Task: estimate the optB88-vdW result for rhombohedral Pb1 S4 Si1 Zn1 (No. 160) (at 1.5 GPa).
Answer: density of states within about 0.2 eV of the Fermi level 0.305 states/eV per atom

Q: What does SCAN give for CsCl-type rhodium aluminide?
A: The density of states within about 0.2 eV of the Fermi level is 0.227 states/eV per atom.

Q: What does DFT (PBEsol) give for Ba6ZrSnO2 (P4/mmm) (+2% uniaxial strain along [001])?
A: The density of states within about 0.2 eV of the Fermi level is 1.187 states/eV per atom.

Task: estimate the DFT-LDA result for TaNbCo3Cu3 (P-6m2) (+2.4% biaxial strain in the (11-20) plane).
Answer: density of states within about 0.2 eV of the Fermi level 0.806 states/eV per atom

Task: estimate the PBE+SOC result for orthorhombic ordered Ta₀.₅Nb₀.₅ (No. 65).
Answer: density of states within about 0.2 eV of the Fermi level 1.454 states/eV per atom and mean Fermi velocity 5.069 10⁵ m/s

Task: estimate the DFT (PBEsol) result for tetragonal Pd (palladium) (No. 139).
Answer: density of states within about 0.2 eV of the Fermi level 1.505 states/eV per atom, mean Fermi velocity 4.203 10⁵ m/s and energy relative to the fcc structure 43.37 meV/atom

Q: What does DFT (PBE) give for SrCuO2 (Cmcm) (-1.5% biaxial strain in the (001) plane)?
A: The density of states within about 0.2 eV of the Fermi level is 0.174 states/eV per atom and the energy relative to the unstrained cell is 4.229 meV/atom.

Task: estimate the r2SCAN+D3(BJ) result for trigonal Pt1 S1 Se1 (No. 156) ((0001) plane strained biaxially by +3%).
Answer: density of states within about 0.2 eV of the Fermi level 0.121 states/eV per atom, energy relative to the unstrained cell 20.68 meV/atom and mean in-plane stress, positive in tension 5.628 GPa

Task: estimate the DFT (PBE) result for orthorhombic Co2 Fe2 Ni3 Pd1 (No. 25) ((001) plane strained biaxially by +2%).
Answer: density of states within about 0.2 eV of the Fermi level 0.732 states/eV per atom, spin polarisation near the Fermi level -58.96 % and largest spin moment on one atom 2.956 μB

Q: What does revPBE give for TiTaSi2 (P-6m2) (+2.4% uniaxial strain along [001], other dimensions held)?
A: The density of states within about 0.2 eV of the Fermi level is 0.465 states/eV per atom and the mean Fermi velocity is 6.073 10⁵ m/s.

Q: What does RPBE give for orthorhombic Co2 Pt1 Si6 (No. 71)?
A: The density of states within about 0.2 eV of the Fermi level is 0.278 states/eV per atom.

Q: What does DFT (PBEsol) give for tetragonal Bi1 Ce2 O2 (No. 139) ((100) plane strained biaxially by -1.5%)?
A: The density of states within about 0.2 eV of the Fermi level is 1.933 states/eV per atom, the spin polarisation near the Fermi level is 90.89 %, the largest spin moment on one atom is 0.535 μB, the energy relative to the unstrained cell is 4.316 meV/atom and the mean in-plane stress, positive in tension is -2.218 GPa.

Task: estimate the revPBE result for a 2D sheet of Ta1 Te4 W1 (under an in-plane biaxial strain of -1%).
Answer: density of states within about 0.2 eV of the Fermi level 0.629 states/eV per atom

Task: estimate the DFT-LDA result for a 2D sheet of Mo3 S8 Sn1.
Answer: density of states within about 0.2 eV of the Fermi level 0.448 states/eV per atom

Q: What does DFT-LDA give for C54 TiSi2 (Fddd) (+2% uniaxial strain along [010])?
A: The density of states within about 0.2 eV of the Fermi level is 0.373 states/eV per atom, the energy relative to the unstrained cell is 5.388 meV/atom and the uniaxial stress, positive in tension is 6.221 GPa.

Q: What does DFT (PBEsol) give for orthorhombic ordered ZrSi₀.₂₅Ge₀.₇₅ (No. 25)?
A: The density of states within about 0.2 eV of the Fermi level is 0.363 states/eV per atom.

Q: What does DFT (PBEsol) give for trigonal Co1 Ni2 (No. 164) (applied [11̄00]–[0001] shear of +4.5%)?
A: The density of states within about 0.2 eV of the Fermi level is 1.189 states/eV per atom, the mean Fermi velocity is 3.066 10⁵ m/s, the spin polarisation near the Fermi level is -73.66 %, the largest spin moment on one atom is 1.665 μB, the energy relative to the unstrained cell is 6.025 meV/atom and the shear stress is 4.054 GPa.

Q: What does DFT (PBEsol) give for NiO (Fm-3m) (+0.8% biaxial strain in the (110) plane) (remark: not the ground state)?
A: The density of states within about 0.2 eV of the Fermi level is 0.733 states/eV per atom, the mean Fermi velocity is 2.989 10⁵ m/s, the spin polarisation near the Fermi level is -6.66 % and the largest spin moment on one atom is 1.341 μB.
Experiment gives unstrained NiO (Fm-3m) an ordered moment of 1.77 μB (for Ni).

Task: estimate the r2SCAN meta-GGA result for monoclinic Ir2 Pd1 Pt1 Si4 (No. 6) ((001) plane strained biaxially by +0.8%).
Answer: density of states within about 0.2 eV of the Fermi level 0.152 states/eV per atom, energy relative to the unstrained cell 2.086 meV/atom and mean in-plane stress, positive in tension 2.812 GPa

Task: estimate the r2SCAN meta-GGA result for monoclinic Ni2 Pt1 Si4 Zr1 (No. 6) (applied [010]–[001] shear of +4.5%).
Answer: density of states within about 0.2 eV of the Fermi level 0.368 states/eV per atom, energy relative to the unstrained cell 5.839 meV/atom and shear stress 2.819 GPa

Task: estimate the LDA (VWN) result for CaCu5-type SrCu5 (P6/mmm) (-2% biaxial strain in the (0001) plane) (remark: doubtful).
Answer: density of states within about 0.2 eV of the Fermi level 0.485 states/eV per atom

Q: What does DFT (PBE) give for orthorhombic ordered Ta₀.₅Nb₀.₅C (No. 25)?
A: The density of states within about 0.2 eV of the Fermi level is 0.805 states/eV per atom and the mean Fermi velocity is 3.485 10⁵ m/s.

Q: What does TPSS give for cubic Ba2 Ca1 O6 Os1 (No. 225) (at 3 GPa)?
A: The density of states within about 0.2 eV of the Fermi level is 0.456 states/eV per atom, the spin polarisation near the Fermi level is 88.35 % and the largest spin moment on one atom is 1.307 μB.

Task: estimate the DFT-LDA result for TaPtS4 (P2/m) (at 2 GPa).
Answer: density of states within about 0.2 eV of the Fermi level 0.568 states/eV per atom

Task: estimate the PW91 result for orthorhombic As3 Bi1 Ga4 (No. 25).
Answer: density of states within about 0.2 eV of the Fermi level 0.014 states/eV per atom

Task: estimate the DFT-LDA result for SbB3N4 (P-6m2).
Answer: density of states within about 0.2 eV of the Fermi level 0.297 states/eV per atom

Task: estimate the DFT (PBE) result for β-tungsten diphosphide (uniaxially strained by +2% along [010]).
Answer: density of states within about 0.2 eV of the Fermi level 0.191 states/eV per atom, energy relative to the unstrained cell 6.689 meV/atom and uniaxial stress, positive in tension 7.091 GPa

Task: estimate the RPBE result for Heusler MnRu₂Si (+3% (001) biaxial strain, out-of-plane dimension fixed).
Answer: density of states within about 0.2 eV of the Fermi level 0.609 states/eV per atom, mean Fermi velocity 2.875 10⁵ m/s, spin polarisation near the Fermi level 94.56 % and largest spin moment on one atom 2.914 μB

Q: What does r2SCAN meta-GGA give for trigonal Pd1 Pt1 Te2 (No. 164)?
A: The density of states within about 0.2 eV of the Fermi level is 0.485 states/eV per atom.

Q: What does SCAN give for rhombohedral ordered EuGa₀.₅Al₁.₅ (No. 166) (remark: doubtful)?
A: The density of states within about 0.2 eV of the Fermi level is 1.131 states/eV per atom and the spin polarisation near the Fermi level is 61.95 %.

Q: What does RPBE give for trigonal S2 Se4 Zr3 (No. 164) (fixed Pt₃S₂Se₄ cell)?
A: The density of states within about 0.2 eV of the Fermi level is 0.155 states/eV per atom.

Task: estimate the AM05 result for cubic C1 Ge7 (No. 215).
Answer: density of states within about 0.2 eV of the Fermi level 0.080 states/eV per atom